AuLaSb2 in P4/nmm, tetragonal; rVV10; C11 99.9 GPa; C12 45.8 GPa; C13 51.2 GPa; C33 78.3 GPa